Q: What does DFT-PBEsol give for a supported W_4 cluster on bare c-TaN(100) with a distorted substrate (most stable of the structures adsorbed flat) (remark: a soft, vacancy-free slab, unlike the real crystal)?
A: The minimum W-W interatomic distance in the cluster is 2.51 Å, the shortest distance to a surface N atom is 2.00 Å, the sum of the Bader charges of the cluster atoms is 0.35 e, the Hirshfeld net spin population N↑ − N↓ of the cluster is 0.0 μ_B and the metal–support adhesion energy of the whole cluster, with the free cluster held in its adsorbed shape (positive if bound) is 13.94 eV.

Q: What does r²SCAN+rVV10 give for the W cluster of 4 atoms on β-Si3N4(10-10) carrying 4.5 NH2/nm² and 4.5 NH/nm² (most stable three-dimensional or standing geometry)?
A: The minimum W-W interatomic distance in the cluster is 2.35 Å, the shortest distance to a surface H atom is 2.27 Å, the sum of the Bader charges of the cluster atoms is 0.23 e, the Hirshfeld net spin population N↑ − N↓ of the cluster is 0.1 μ_B and the metal–support adhesion energy of the whole cluster, with the free cluster held in its adsorbed shape (positive if bound) is 4.43 eV.